Computed values

With B3LYP-D4/C-PCM, we obtain for the aqueous cleavage of the Zr-O bond of Zr(OH)3-OZr(OH)3 (a cluster model of ZrO2) by OH⁻ (6 further explicit waters, etchant at 1 mol/L, hydrolysis) (remark: this method missed its lab check; the metal has fewer neighbors than in many solids, so may react far more easily than its film; the metal may hold too few waters; ωB97M-V's barriers on metals are below measured ones; forms with a further bridge, which can be much lower, were left out) a Gibbs free energy at 25 °C of the upper point relative to the lower point (points taken from the ωB97M-V barrier) of 40.6 kJ/mol.